Calculated properties

α-SiO2 (cristobalite) (101) functionalized with 4.9 NH2 groups per nm², etch step (*O)3Si(NH2) + HF(g) + H2O(g) → (*O)3SiF + H2O(g) + NH3(g) (HF replacing NH2, with H2O as the proton's relay), 1.63 nm² cell; HSE06-D3(BJ)//r²SCAN+rVV10 (remark: not checked against measurements; the surface is metastable, as it has a lower form); simultaneous adsorption energy of both reactant molecules (below zero when bound): -1.28 eV; overall reaction energy (isolated reactants to isolated products): -0.63 eV; energy of the separated products relative to the separated reactants for the best site found: -0.76 eV; ΔE (separated reactants → adsorbed products): -1.46 eV; energy to remove the two co-adsorbed product molecules to the gas phase: 0.83 eV
Ge(110), with one H on each top Ge atom, etch step (*Ge)(*GeH)GeF2 + HF(g) + HF(g) → (*GeH)GeF3 + *GeH + HF(g) (HF breaking the Ge-Ge back bond, with a second HF as the proton's relay; once the site has reacted with 1 HF), 1.36 nm² cell; RPBE//r²SCAN+rVV10 (remark: not checked against measurements); simultaneous adsorption energy of both reactant molecules (below zero when bound): -0.47 eV; overall reaction energy (isolated reactants to isolated products): -0.59 eV; ΔE (separated reactants → adsorbed products): -0.59 eV; desorption energy E_des of the volatile product: 0.00 eV
(0001) face of β-Si3N4 carrying 6.0 Si–H and 6.0 NH per nm², etch step (*N)2(*NH)SiH + HF(g) + HF(g) → (*N)(*NH)SiHF + *NH + HF(g) (HF breaking the Si-N back bond (to *N), with a second HF as the proton's relay), 1.50 nm² cell; HSE06-D3(BJ)//r²SCAN+rVV10 with a CCSD(T) cluster correction (remark: not checked against measurements); simultaneous adsorption energy of both reactant molecules (below zero when bound): -0.82 eV; overall reaction energy (isolated reactants to isolated products): 0.06 eV; ΔE (separated reactants → adsorbed products): -0.26 eV
(2×1)-reconstructed Si0.5Ge0.5(100) surface with each dimer atom terminated by one hydrogen atom, etch step (*Ge)(*Si)GeF2 + HF(g) + H2O(g) → (*Si)GeF3 + *GeH + H2O(g) (HF breaking the Ge-Ge back bond, with H2O as the proton's relay; once the site has reacted with 1 HF), at the Ge that starts bonded to F at 1.75, F at 1.77, Si at 2.39 and Ge at 2.42 Å, whose 2.42 Å bond breaks, 1.22 nm² cell; rev-vdW-DF2//r²SCAN+rVV10 (remark: not checked against measurements; one random arrangement of the alloy); simultaneous adsorption energy of both reactant molecules (below zero when bound): -0.93 eV; overall reaction energy (isolated reactants to isolated products): 0.07 eV; ΔE (separated reactants → adsorbed products): -0.29 eV; desorption energy E_des of the volatile product: 0.35 eV
a-Si2N2O with coverages of 1.7 nm⁻² for NH2, 3.4 nm⁻² for OH and 3.4 nm⁻² for NH, etch step (*N)(*O)2Si(NH2) + HF(g) + HF(g) → (*N)(*O)2SiF + HF(g) + NH3(g) (HF replacing NH2, with a second HF as the proton's relay), at the Si that starts bonded to O at 1.63, O at 1.64, N at 1.71 and N at 1.72 Å, whose 1.71 Å bond breaks, 1.18 nm² cell; HSE06-D3(BJ)//r²SCAN+rVV10 (remark: not checked against measurements; one patch of a glass that a learned potential made; one site of one small amorphous model; the surface is metastable, as it has a lower form); simultaneous adsorption energy of both reactant molecules (below zero when bound): -1.64 eV
(2×1)-reconstructed diamond(100), dimer atoms each terminated by one H, etch step (*C)2(*CH)CH + HF(g) + HF(g) → (*C)2(*CH)CF + HF(g) + H2(g) (HF replacing H, with a second HF as the proton's relay), 1.01 nm² cell; HSE06-D3(BJ)//r²SCAN+rVV10 with a ωB97M-V cluster correction (remark: not checked against measurements); simultaneous adsorption energy of both reactant molecules (below zero when bound): -0.45 eV; overall reaction energy (isolated reactants to isolated products): 0.74 eV; ΔE (separated reactants → adsorbed products): 0.35 eV; energy to remove the two co-adsorbed product molecules to the gas phase: 0.39 eV
GaN(10-10), with one F on each top Ga and one H on each top N, etch step *GaF + *NH + HF(g) + HF(g) → *GaF-F + *NH-H + HF(g) (HF splitting its H-F bond over GaF and NH, with a second HF as the proton's relay), 0.99 nm² cell; RPBE//r²SCAN+rVV10 (remark: not checked against measurements); simultaneous adsorption energy of both reactant molecules (below zero when bound): -0.35 eV; overall reaction energy (isolated reactants to isolated products): 1.83 eV; energy of the separated products relative to the separated reactants for the best site found: 1.41 eV; ΔE (separated reactants → adsorbed products): 1.74 eV
GaAs(100)-(2 × 2) As-dimer surface, each dimer holding one H, etch step *Ga + *AsH + HF(g) + H2O(g) → *Ga-F + *AsH-H + H2O(g) (HF splitting its H-F bond over Ga and AsH, with H2O as the proton's relay), 1.28 nm² cell; rev-vdW-DF2//r²SCAN+rVV10 (remark: not checked against measurements); joint adsorption energy of both molecules prior to reaction, with negative values for bound states: -0.83 eV; overall reaction energy, separated reactants to separated products: -0.27 eV; ΔE_rxn (separated reactants → adsorbed products, before desorption): -0.33 eV; desorption energy of the volatile product: 0.06 eV
Si(110) with a single hydrogen atom chemisorbed on each first-layer silicon atom, etch step (*Si)(*SiH)2SiF + HF(g) + NH3(g) → (*SiH)2SiF2 + *SiH + NH3(g) (HF breaking the Si-Si back bond, with NH3 as the proton's relay), 1.25 nm² cell; HSE06-D3(BJ)//r²SCAN+rVV10 with a ωB97M-V cluster correction (remark: not checked against measurements); simultaneous adsorption energy of both reactant molecules (below zero when bound): -0.86 eV; overall reaction energy (isolated reactants to isolated products): -1.02 eV; ΔE (separated reactants → adsorbed products): -1.20 eV; desorption energy E_des of the volatile product: 0.19 eV